Simulation summary

- isolated C⁰–Si⁰ atom pair, lowest electronic state found, spin-unrestricted: scalar-relativistic Hartree-Fock (remark: unlike r2SCAN's) net number of unpaired electrons at 0.15 Å 2, net number of unpaired electrons at 1.3 Å 2
- an isolated pair of neutral O and Ca atoms, lowest electronic state found, spin-unrestricted: scalar-relativistic r²SCAN (remark: spin-contaminated, so the true ground state's may differ) net number of unpaired electrons at 0.4 Å 0.00, net number of unpaired electrons at 0.45 Å 0.00, net number of unpaired electrons at 0.7 Å 0.00
- an isolated pair of neutral Cr and Se atoms, lowest electronic state found, spin-unrestricted: scalar-relativistic LDA (remark: unlike r2SCAN's) net number of unpaired electrons at 0.7 Å 0.00, net number of unpaired electrons at 1 Å 0.00, net number of unpaired electrons at 1.1 Å 0.00, net number of unpaired electrons at 1.2 Å 4, net number of unpaired electrons at 1.5 Å 2, net number of unpaired electrons at 1.6 Å 2
- an isolated pair of neutral Te and Pt atoms, lowest electronic state found, spin-unrestricted: scalar-relativistic LDA (remark: unlike r2SCAN's) net number of unpaired electrons at 0.4 Å 0.00
- isolated Mg⁰–Ca⁰ atom pair, lowest electronic state found, spin-unrestricted: scalar-relativistic ωB97M-V (remark: unlike r2SCAN's) net number of unpaired electrons at 2.4 Å 0.00, net number of unpaired electrons at 2.6 Å 0.00, net number of unpaired electrons at 2.8 Å 0.00
- an isolated pair of neutral Ag and Pb atoms, lowest electronic state found, spin-unrestricted: scalar-relativistic Hartree-Fock (remark: unlike r2SCAN's) net number of unpaired electrons at 0.6 Å 3, net number of unpaired electrons at 1.8 Å 3, net number of unpaired electrons at 2 Å 3, net number of unpaired electrons at 2.2 Å 3, net number of unpaired electrons at 2.4 Å 3
- an isolated pair of neutral He and Sn atoms, lowest electronic state found, spin-unrestricted: scalar-relativistic r²SCAN net number of unpaired electrons at 0.8 Å 2, net number of unpaired electrons at 0.9 Å 2, net number of unpaired electrons at 1 Å 2, net number of unpaired electrons at 1.1 Å 2, net number of unpaired electrons at 1.2 Å 2, net number of unpaired electrons at 1.3 Å 2
- an isolated pair of neutral S and W atoms, lowest electronic state found, spin-unrestricted: scalar-relativistic CCSD(T) (remark: unlike r2SCAN's) net number of unpaired electrons at 0.7 Å 0.00, net number of unpaired electrons at 1.3 Å 2, net number of unpaired electrons at 1.4 Å 2, net number of unpaired electrons at 1.5 Å 2, net number of unpaired electrons at 1.6 Å 2
- an isolated pair of neutral Ti and Lu atoms, lowest electronic state found, spin-unrestricted: scalar-relativistic r²SCAN net number of unpaired electrons at 0.7 Å 1, net number of unpaired electrons at 0.8 Å 3, net number of unpaired electrons at 0.9 Å 1, net number of unpaired electrons at 1 Å 1, net number of unpaired electrons at 1.1 Å 3, net number of unpaired electrons at 1.2 Å 3
- isolated Y⁰–Nb⁰ atom pair, lowest electronic state found, spin-unrestricted: scalar-relativistic LDA (remark: the basis may hold a barely bound electron too tightly; unlike r2SCAN's) net number of unpaired electrons at 0.35 Å 2
- isolated Cr⁰–Ni⁰ atom pair, lowest electronic state found, spin-unrestricted: scalar-relativistic PBE0 (remark: unlike r2SCAN's) net number of unpaired electrons at 0.9 Å 2, net number of unpaired electrons at 1.2 Å 2
- isolated He⁰–In⁰ atom pair, lowest electronic state found, spin-unrestricted: scalar-relativistic CCSD(T) (remark: unlike r2SCAN's) net number of unpaired electrons at 0.35 Å 1, net number of unpaired electrons at 0.4 Å 1, net number of unpaired electrons at 0.45 Å 1, net number of unpaired electrons at 0.5 Å 1, net number of unpaired electrons at 0.6 Å 1
- isolated Al⁰–Ba⁰ atom pair, lowest electronic state found, spin-unrestricted: scalar-relativistic r²SCAN net number of unpaired electrons at 1.2 Å 3, net number of unpaired electrons at 1.3 Å 1, net number of unpaired electrons at 1.4 Å 1, net number of unpaired electrons at 1.5 Å 1, net number of unpaired electrons at 1.6 Å 1, net number of unpaired electrons at 1.8 Å 1
- isolated Sr⁰–W⁰ atom pair, lowest electronic state found, spin-unrestricted: scalar-relativistic MP2 (remark: unlike r2SCAN's) net number of unpaired electrons at 1.5 Å 2, net number of unpaired electrons at 1.6 Å 2, net number of unpaired electrons at 1.8 Å 2, net number of unpaired electrons at 2 Å 2, net number of unpaired electrons at 2.4 Å 6
- isolated Al⁰–Mo⁰ atom pair, lowest electronic state found, spin-unrestricted: scalar-relativistic CCSD(T) (remark: unlike r2SCAN's) net number of unpaired electrons at 1.2 Å 1
- isolated F⁰–Ge⁰ atom pair, lowest electronic state found, spin-unrestricted: scalar-relativistic r²SCAN net number of unpaired electrons at 0.15 Å 3, net number of unpaired electrons at 0.2 Å 1, net number of unpaired electrons at 0.25 Å 1, net number of unpaired electrons at 0.3 Å 1, net number of unpaired electrons at 0.35 Å 1, net number of unpaired electrons at 0.4 Å 1
- isolated Ta⁰–W⁰ atom pair, lowest electronic state found, spin-unrestricted: scalar-relativistic LDA (remark: unlike r2SCAN's) net number of unpaired electrons at 0.45 Å 3, net number of unpaired electrons at 0.5 Å 3
- isolated Be⁰–Si⁰ atom pair, lowest electronic state found, spin-unrestricted: scalar-relativistic r²SCAN net number of unpaired electrons at 1.2 Å 2, net number of unpaired electrons at 1.3 Å 2, net number of unpaired electrons at 1.4 Å 2
- an isolated pair of neutral Rb and Re atoms, lowest electronic state found, spin-unrestricted: scalar-relativistic r²SCAN net number of unpaired electrons at 0.8 Å 0.00, net number of unpaired electrons at 0.9 Å 0.00, net number of unpaired electrons at 1 Å 2, net number of unpaired electrons at 1.1 Å 2, net number of unpaired electrons at 1.2 Å 2, net number of unpaired electrons at 1.3 Å 2
- isolated H⁰–Li⁰ atom pair, lowest electronic state found, spin-unrestricted: scalar-relativistic ωB97M-V (remark: unlike r2SCAN's) net number of unpaired electrons at 0.45 Å 2
- isolated Zr⁰–Cs⁰ atom pair, lowest electronic state found, spin-unrestricted: scalar-relativistic LDA (remark: unlike r2SCAN's) net number of unpaired electrons at 1.3 Å 1, net number of unpaired electrons at 1.4 Å 3, net number of unpaired electrons at 1.5 Å 3, net number of unpaired electrons at 1.6 Å 3, net number of unpaired electrons at 2.6 Å 3, net number of unpaired electrons at 2.8 Å 3
- an isolated pair of neutral Fe and As atoms, lowest electronic state found, spin-unrestricted: scalar-relativistic r²SCAN net number of unpaired electrons at 1.2 Å 1, net number of unpaired electrons at 1.3 Å 1, net number of unpaired electrons at 1.4 Å 1, net number of unpaired electrons at 1.5 Å 1, net number of unpaired electrons at 1.6 Å 1, net number of unpaired electrons at 1.8 Å 5
- isolated La⁰–Hf⁰ atom pair, lowest electronic state found, spin-unrestricted: scalar-relativistic CCSD(T) (remark: unlike r2SCAN's) net number of unpaired electrons at 0.7 Å 3
- isolated C⁰–Lu⁰ atom pair, lowest electronic state found, spin-unrestricted: scalar-relativistic CCSD(T) (remark: unlike r2SCAN's) net number of unpaired electrons at 0.25 Å 3
- an isolated pair of neutral Ti and Xe atoms, lowest electronic state found, spin-unrestricted: scalar-relativistic CCSD(T) (remark: unlike r2SCAN's) net number of unpaired electrons at 1.5 Å 2, net number of unpaired electrons at 1.8 Å 2, net number of unpaired electrons at 2.2 Å 2, net number of unpaired electrons at 2.4 Å 2, net number of unpaired electrons at 2.6 Å 2, net number of unpaired electrons at 2.8 Å 2
- isolated Co⁰–Pt⁰ atom pair, lowest electronic state found, spin-unrestricted: scalar-relativistic ωB97M-V (remark: unlike r2SCAN's) net number of unpaired electrons at 0.6 Å 3
- isolated Al⁰–Cu⁰ atom pair, lowest electronic state found, spin-unrestricted: scalar-relativistic Hartree-Fock (remark: unlike r2SCAN's) net number of unpaired electrons at 0.8 Å 4, net number of unpaired electrons at 1.5 Å 2, net number of unpaired electrons at 1.6 Å 2, net number of unpaired electrons at 1.8 Å 2, net number of unpaired electrons at 2 Å 2
- an isolated pair of neutral Ba and Tl atoms, lowest electronic state found, spin-unrestricted: scalar-relativistic r²SCAN net number of unpaired electrons at 0.4 Å 1, net number of unpaired electrons at 0.45 Å 1, net number of unpaired electrons at 0.5 Å 1, net number of unpaired electrons at 0.6 Å 1, net number of unpaired electrons at 0.7 Å 5, net number of unpaired electrons at 0.8 Å 3
- isolated N⁰–Cu⁰ atom pair, lowest electronic state found, spin-unrestricted: scalar-relativistic r²SCAN net number of unpaired electrons at 0.4 Å 2, net number of unpaired electrons at 0.45 Å 2, net number of unpaired electrons at 0.5 Å 2, net number of unpaired electrons at 0.6 Å 2, net number of unpaired electrons at 0.7 Å 2, net number of unpaired electrons at 0.8 Å 2
- isolated H⁰–Rb⁰ atom pair, lowest electronic state found, spin-unrestricted: scalar-relativistic r²SCAN net number of unpaired electrons at 0.05 Å 0.00, net number of unpaired electrons at 0.07 Å 0.00, net number of unpaired electrons at 0.1 Å 0.00, net number of unpaired electrons at 0.125 Å 0.00, net number of unpaired electrons at 0.15 Å 0.00, net number of unpaired electrons at 0.2 Å 0.00
- isolated S⁰–I⁰ atom pair, lowest electronic state found, spin-unrestricted: scalar-relativistic r²SCAN net number of unpaired electrons at 0.25 Å 1, net number of unpaired electrons at 0.3 Å 3, net number of unpaired electrons at 0.35 Å 1, net number of unpaired electrons at 0.4 Å 1, net number of unpaired electrons at 0.45 Å 1, net number of unpaired electrons at 0.5 Å 3
- isolated Ar⁰–Au⁰ atom pair, lowest electronic state found, spin-unrestricted: scalar-relativistic r²SCAN net number of unpaired electrons at 0.3 Å 1, net number of unpaired electrons at 0.35 Å 1, net number of unpaired electrons at 0.4 Å 1, net number of unpaired electrons at 0.45 Å 1, net number of unpaired electrons at 0.5 Å 1, net number of unpaired electrons at 0.6 Å 1